formula & symmetry & functional & magnetic moment per atom [μB/atom] & expt. \\
\hline
Tl2IrF6 & P-3m1 & r2SCAN & 0.00 & - \\
InMnCdBr5 & C2/c & r2SCAN+U+rVV10 & 0.00 & - \\
AlFe2Ge & Fm-3m & r2SCAN & 0.00 & - \\
Co3Si4 & C2/m & r2SCAN & 0.00 & - \\
Li2Pb2NpO6 & P-3 & r2SCAN+rVV10 & 0.09 & - \\
NpAc2Rb3S6 & C2/m & r2SCAN+rVV10 & 0.00 & - \\
Ti2IBrCl2 & Pmn21 & r2SCAN+U+rVV10 & 0.00 & - \\
ZnEuAsH & P3m1 & r2SCAN & 1.75 & - \\
PaSe2BrCl & P-1 & r2SCAN+rVV10 & 0.20 & - \\
AuSe2Br6 & P-1 & r2SCAN+rVV10 & 0.00 & - \\
Fe2Ni8Ge & C2/m & r2SCAN & 0.95 & - \\
ludlockite Fe4PbAs10O22 & - & r2SCAN+U+rVV10 & 0.00 & - \\
In2TiZr2 & C2/m & r2SCAN & 0.00 & - \\
SrScPuO6 & P-31c & r2SCAN+U & 0.11 & - \\
FeFr3Br5 & Ibam & r2SCAN+U+rVV10 & 0.44 & - \\
CuPt3Pd4 & C2/m & r2SCAN & 0.27 & - \\
Gd2Ni2Sn & Cmmm & r2SCAN & 0.00 & - \\
TiTa6Mo5 & Cmmm & r2SCAN & 0.06 & - \\
Co3Zr2 & Cmce & r2SCAN & 0.00 & - \\
Fe3B4 & Immm & r2SCAN & 0.00 & - \\
Mn2Rb3Cl8 & C2/m & r2SCAN+U+rVV10 & 0.00 & - \\
PuSrRbCl6 & P-31c & r2SCAN+U & 0.56 & - \\
NpRb2Cs3F9 & P-3m1 & r2SCAN & 0.00 & - \\
Au6MgBa12 & Im-3 & r2SCAN & 0.04 & - \\
NaPdBr4 & P21/c & r2SCAN+rVV10 & 0.00 & - \\
USc3Tl3S8 & R-3m & r2SCAN+rVV10 & 0.00 & - \\
NbCoTe2 & P3m1 & r2SCAN+rVV10 & 0.00 & - \\
AlCo4Fe2Si & R-3m & r2SCAN & 1.38 & Co2FeAl0.5Si0.5 (alloy, Heusler, Fm-3m): saturation moment per atom 1.38 μB (epitaxial film, low temperature, SQUID magnetometry) \\
Mo2NpLi2O10 & P-1 & r2SCAN & 0.07 & - \\
In3Ca9N2 & P-3m1 & r2SCAN & 0.00 & - \\
AlAg2GeSe4 & I-4 & r2SCAN+rVV10 & 0.09 & - \\
Y3Co2Ni7 & R-3m & r2SCAN & 0.38 & - \\